ZnMnSnF6 (P-31c)
functional: r2SCAN+U
site moments (Mn): 4.27 μB

Nb₃Mo₂Ru (P4/mmm)
functional: r2SCAN
volume: 16.4 Å³ per atom

RbAg₂AsS₄ (I4̄2m)
functional: r2SCAN+rVV10
energy of formation: -0.46 eV per atom

MgNi₁₂B₅ (Immm)
functional: r2SCAN
unscreened plasma energy of free electrons: 2.39 eV
least unscreened plasma energy over polarisations: 2.11 eV
lowest plasmon: 18.47 eV
plasmonic quality −ε1/ε2 at 633 nm: 0.28
sunlight absorbed by an opaque piece: 37 %
daylight through a 10 nm film: 23 %

Mo₅Ge₃ (I4/mcm)
functional: r2SCAN
energy of formation: -0.10 eV per atom

BaPb₂MnCl₈ (P2/m)
functional: r2SCAN+U+rVV10
energy above hull: 92 meV/atom
density: 4.11 g/cm³
formation energy with spin-orbit coupling: -1.697 eV/atom

LaMg₂GaSi (I4mm)
functional: r2SCAN
absorption of a small sphere in water (400 to 700 nm): 15 μm²/μm³
absorption of a small sphere in water (700 to 1350 nm): 6.6 μm²/μm³

PbCl2-type europous chloride, 151Eu Mössbauer resonance
functional: r2SCAN+rVV10
isomer shift against EuF3 (Eu): -14.4 mm/s
quadrupole coupling (Eu): -8.75 mm/s
field gradient Vzz (Eu): -6.96 ×10²¹ V/m²
field gradient's asymmetry (Eu): 0.74